Computed values

formula & case & theory & remark & result \\
\hline
Si(100) 2×1 with both atoms of every dimer bearing one Cl & etch step (*Si)SiCl3 → *SiCl + SiCl2(g) (SiCl2 leaving; once the site has reacted with 2 Cl2; Ge in place of one of the site's Si neighbours), cell area 1.18 nm² & transition-state theory on rev-vdW-DF2//r2SCAN+rVV10 & r2SCAN+rVV10 missed its lab check on barriers; includes the strain of a crowded layer & log10 of the rate constant of crossing the barrier in s⁻¹ (25 °C) 0.8; log10 of the rate constant of crossing the barrier in s⁻¹ (250 °C) 6.0; log10 of the rate constant of crossing the barrier in s⁻¹ (600 °C) 8.9 \\
α-cristobalite SiO2(101) with 4.9 single silanols per nm² & reaction O-H* + RuCpEt(CO)2 → O-Ru(C5H5)(CO)2* + C2H6 (first ligand exchange), 1.63 nm² cell & transition-state theory on ωB97M-V//r2SCAN+rVV10 & r2SCAN+rVV10 missed its lab check on barriers & log10 of the rate constant of crossing the barrier in s⁻¹ (from the adsorbed state, 100 °C) -3.1; log10 of the rate constant of crossing the barrier in s⁻¹ (from the adsorbed state, 200 °C) 0.2; log10 of the rate constant of crossing the barrier in s⁻¹ (from the adsorbed state, 300 °C) 2.4; log10 of the rate constant of crossing the barrier in s⁻¹ (from the adsorbed state, 400 °C) 4.0 \\
Si0.5Ge0.5(100)-(2×1), with one H on each dimer atom & etch step (*Si)2Ge(OH)2 + H2O(g) + H2O(g) → (*Si)Ge(OH)3 + *SiH + H2O(g) (H2O breaking the Ge-Si back bond, with a second H2O as the proton's relay; once the site has reacted with 1 H2O), at the Ge that starts bonded to O at 1.79, O at 1.81, Si at 2.40 and Si at 2.41 Å, whose 2.40 Å bond breaks, 1.22 nm² cell & transition-state theory on rev-vdW-DF2//r2SCAN+rVV10 & r2SCAN+rVV10 missed its lab check on barriers; one random arrangement of the alloy & log10 of the rate constant of crossing the barrier in s⁻¹ (from the adsorbed state, 25 °C) -23.8; log10 of the rate constant of crossing the barrier in s⁻¹ (from the adsorbed state, 250 °C) -8.7; log10 of the rate constant of crossing the barrier in s⁻¹ (from the adsorbed state, 600 °C) -0.6 \\